α-cristobalite SiO2(101) with 4.9 single silanols per nm², Mo atom (in Cl2HMoO2; bonded to 2 O and 2 Cl, and to O of the surface) of the adsorbed product of the step O-MoOCl3* + H2O → O-MoOCl2(OH)* + HCl (earlier: MoOCl4 binds at O-H and loses Cl as HCl), coverage 0.61 per nm² by PBEsol ΔSCF on r2SCAN+rVV10 geometries (remark: its lab check passed, but had no case like this; its calibration, in a metal, may not carry over; the product may have lower forms; less sure, as electrons probably drifted into a level that the hole pulls down; functionals disagree widely; less sure for a transition metal in a compound) => Mo 3d5/2 core-electron binding energy (CEBE) from the adsorbate-free substrate's vacuum level on a scale anchored to one measured line 238.52 eV
CH3Br on Al/Sc-terminated Al3Sc(111) by optB88-vdW//rev-vdW-DF2 (remark: the same calculation in rev-vdW-DF2 missed its lab check) => adsorbate binding energy (negative = attractive) -0.70 eV, formation energy w.r.t. CH4(g) + HBr(g) + H2(g) 0.03 eV
non-crystalline InGaZnO4 formed by cooling at 3 kelvin per picosecond, O atom (bonded to 2 In and 1 Zn at 1.89 to 2.04 Å), quenched sample no. 1, free of defects by r2SCAN (remark: such values missed their lab check; a learned potential made the glass) => C_Q(¹⁷O) 5.73 MHz, quadrupolar asymmetry parameter η_Q 0.32
h-BN (space group P63/mmc), vacancy of B, at the measured lattice, charge -2, spin 1/2, about Cs symmetry, nucleus: B with 3 N at 1.43 to 1.45 Å, 3.78 Å from the atom with the most spin, mean of 2 alike by r2SCAN on HSE06 geometries => nuclear quadrupole coupling constant of ¹¹B 3.72 MHz, Voronoi spin population of the atom 0.002 electrons
aqueous reaction HOOCCOOH + Zn(OH)(OZn(OH)(H2O)2)(H2O)2 → Zn(OH)(OC(O)(C(O)(OH)))(H2O)2 + Zn(OH)2(H2O)2, 1 mol dm⁻³ in pure water, undissociated forms, no explicit solvent by ωB97M-V/SMD//B3LYP-D4 (remark: checked against only a few measurements) => ΔG_rxn at 25 °C -19.9 kJ/mol, reaction electronic energy -3.4 kJ/mol
amorphous oxide with a metal composition of In:Ga:Zn = 1:1:4, Ga atom (bonded to 4 O at 1.81 to 1.88 Å), quenched sample no. 1, free of defects by LAK on r2SCAN geometries (remark: such values missed their lab check; a learned potential made the glass) => NQCC C_Q for Ga-71 -8.0 MHz
amorphous oxide with a metal composition of In:Ga:Zn = 2:2:1, O atom (bonded to 3 Ga; 2.99 Å from the defect) at interstitial H (charge +1; as a hydroxyl; nearest metals Ga at 2.5 Å, Ga at 2.5 Å, In at 2.6 Å, Ga at 2.7 Å and In at 3.1 Å) by r2SCAN (remark: such values missed their lab check; a learned potential made the glass) => C_Q(¹⁷O) 4.79 MHz, quadrupolar asymmetry parameter η_Q 0.43
elementary step SiBrI* + * → SiBr* + I* on tetragonal WSi2(112) with Si termination by r2SCAN+rVV10//rev-vdW-DF2 (remark: the same calculation in rev-vdW-DF2 missed its lab check; the saddle is mainly another motion than the bond's breaking) => energy barrier for the surface reaction from the adsorbed initial state 0.09 eV
TaC (space group Fm-3m), Ag migration by the interstitial mechanism by r2SCAN (remark: not checked against measurements) => activation energy for migration in three dimensions 2.62 eV, solution energy at the highest saddle point, relative to bulk Ag 13.39 eV, true interstitial energy above the ground-state configuration on a host lattice site 0.72 eV, diffusion barrier between interstitial sites, excluding paths that rest on a host atom's site 1.90 eV
bare Mo(110) slab, reaction [C4H9O3P]H* + Ru(EtCp)2 → [C4H9O3P]Ru(EtCp)* + EtCpH (Ru(EtCp)2 = bis(ethylcyclopentadienyl)ruthenium) at a full inhibitor layer of butylphosphonic acid (bound by BuPO3H2 → PC4H10O3* + ½ H2; 5.9 per nm²), 1.54 nm² surface unit cell, gas-phase pressure of 10 Pa by transition-state theory on rev-vdW-DF2//r2SCAN+rVV10 (remark: not checked against measurements; a structure isn't fully relaxed; from a constrained structure, not a true saddle; with estimated vibrations) => Arrhenius activation energy for reaction from the adsorbed state (250 °C) 7.86 eV, base-10 logarithm of the unimolecular rate constant from the adsorbed state in s⁻¹ at 250 °C -62.8, log10 of the reaction probability per surface collision at 250 °C -77.8
monoclinic HfO2 (space group #14), Na replacing Hf, spin state with total moment 1 μB for defect charge 0 and 0 μB for defect charge -1, metastable form of the defect at charge 0 by DD-r2SCAN (remark: from an extrapolated curve; such barriers missed their lab check, and real ones can be far lower) => ΔE_b for e⁻ capture (Marcus), initial charge state 0 2.14 eV
amorphous SiN:H containing 20 at.% hydrogen (modeled as Si44N62H26), one Ar atom, most favorable site in one cell, center to nearest glass atom 2.73 Å before insertion, shortest contact after insertion 2.73 Å for Ar–H by PBE0-D3(BJ) on r2SCAN+rVV10 geometries (remark: not checked against measurements; the glass is a bond-switching model) => incorporation energy relative to the isolated gas species (negative if bound) -0.31 eV
clean Si(001)-2x1, reaction PH3(g) → PH2* + H* (dissociative adsorption; PH2 goes to the Si atom and H to the C atom) at the two atoms of one dimer (bare Si and bare C), 2.36 nm² surface cell by r2SCAN+rVV10 => zero-point vibrational contribution to the energy of the activated complex, relative to the separated reactants 0.00 eV, zero-point energy correction to the reaction energy from the separated reactants to the product 0.13 eV
AlN(10-10), with one NH2 on each top Al and one H on each top N, reaction N-H* + GaMe3 → N-GaMe2* + CH4 (first ligand exchange), 0.93 nm² cell by r2SCAN+rVV10 (remark: not checked against measurements; includes a rearrangement after desorption) => desorption energy E_des of the gaseous product -0.12 eV
gas-phase reaction Al(N(CH3)2)(CH3)2 → AlH(CH3)2 + CH3NCH2 by transition-state theory on PBE0-D3(BJ) with Lindemann falloff (remark: the same calculation in ωB97M-V missed its lab check on main-group rates; the saddle lies below the separated products) => log10 of the first-order rate constant in s⁻¹ at 300 °C under 100 Pa of N2 -1.4
O dangling bond (backed by one Ge) near the interface of GeO2 on Ge(001), 5.0 Å into the amorphous GeO2 from interface 2, total charge 0, reaction: O-H + H′2 → O-H′ + HH′ by r2SCAN (remark: one path at one site in one model; not checked against measurements) => forward barrier height 2.78 eV, reverse energy barrier 2.78 eV, reaction energy ΔE_r (E_FS − E_IS) 0.00 eV
polar o-phase (Pca21) Hf0.5Zr0.5O2 (011) film with 8 layers of metal ions and vacuum on both sides, polar axis c, Hf and Zr in alternate planes, at +3% biaxial strain, bare, faces named by its polarization as cut by r2SCAN+rVV10 (remark: not checked against measurements; the film left that phase as it relaxed, and what it became depends on the search) => excess stress per surface in the direction of the 5.41 Å cell edge (positive values tensile) -5.60 N/m, excess stress per surface transverse to the 5.41 Å cell edge (positive values tensile) 7.44 N/m, magnitude of the excess shear stress per face along the 5.41 Å cell edge 0.08 N/m
bare Ru(0001), reaction [C2H2N3]H* + Ru(EtCp)2 → [C2H2N3]Ru(EtCp)* + EtCpH (Ru(EtCp)2 = bis(ethylcyclopentadienyl)ruthenium) at a full inhibitor layer of 1,2,4-triazole (bound by triazole → C2H3N3*; 3.8 per nm²), 1.57 nm² cell by r2SCAN+rVV10 => d_TS(H–C), reacting atoms 1.25 Å, d_TS(Ru–N), reacting atoms 1.98 Å, d_TS(N–H), reacting atoms 1.45 Å, transition-state Ru···C separation, minimum of 5 reacting pairs 2.16 Å, reacting Ru-C distance at the transition state, longest of 5 3.39 Å
gaseous Sn(O)Me2, name: dimethyloxotin by PBE0-D3(BJ)//ωB97X-D3(BJ) (remark: not checked against measurements; the ion is at best metastable) => adiabatic ionisation energy 8.05 eV
the aqueous cleavage of the Si-Br bond of SiH2(SiH3)-Br (a cluster model of silicon after a halogen's etch) by F⁻, 3 further explicit waters, etchant at 1 mol/L, associative path by ωB97M-V/C-PCM//B3LYP-D4 (remark: this method missed its lab check; rough, as its top isn't a saddle) => Gibbs free energy barrier at 25 °C (largest rise from the reactants or any preceding minimum) 35.1 kJ/mol, base-10 logarithm of the per-bond Eyring rate in s⁻¹ at 25 °C and an etchant concentration of 1 mol L⁻¹ 6.6
Rh (space group Fm-3m), slip by 1/6[11-2] on (111), under 2% tensile biaxial strain in the plane by LDA on r2SCAN geometries (remark: not checked against measurements) => unstable stacking energy, atoms relaxed only perpendicular to the fault plane 539 mJ/m², γ-surface energy at the full slip vector, atoms relaxed only perpendicular to the slip plane 192 mJ/m²
surface reaction SiHBr3(a) → SiHBr2(a) + Br(a) on the Si termination of hexagonal MoSi2(10-11) by harmonic transition-state theory on optB88-vdW//rev-vdW-DF2 (remark: the same calculation in rev-vdW-DF2 missed its lab check on barriers; the saddle is mainly another motion than the bond's breaking; further bonds break past the saddle) => log10 of the forward rate coefficient in s⁻¹ at 200 °C 8.8, log10 of the forward rate coefficient in s⁻¹ at 300 °C 9.5, log10 of the forward rate coefficient in s⁻¹ at 400 °C 9.9, common logarithm of the reaction probability per molecule striking the surface from the gas at 300 °C -2.2
(2×1) Si(001) with H termination everywhere else, band of the Si-Cl stretch of Cl bonded to Si (mixed with the motion of the slab's own bonds; one mode per cell) at the reacting site before the step Cl* + H* → HCl(g) (with one atom from each of two neighbouring top atoms that aren't dimerised (SiH-Cl and SiH-H); each site atom also has an outer H), cell area 2.4 nm² by PBEsol => average bond length for the stretching mode 2.078 Å
free-standing cubic (P-43m) ZrO2(111) slab with 3 cation layers, clean surface, symmetry-constrained by HSE06 on r2SCAN+rVV10 geometries (remark: not checked against measurements; keeps its phase only while its symmetry is held) => surface energy σ (mean of both faces) 1.08 J m⁻², energy above the bulk monoclinic (P21/c) polymorph 633.4 meV per cation, abs. face-to-face vacuum-level offset 0.05 eV